{"formula": "AuAlTe2", "sg": "Pccm", "xc": "HSE06 with spin–orbit coupling", "undoped Seebeck coefficient with scattering by density of states (900 K) [μV/K]": -431}